First-principles data

ZnInGaO4 (R3m), Ag on In's site, ordered model, neutral, 2 unpaired electrons by r²SCAN → displacement of Ag from the lattice site 0.01 Å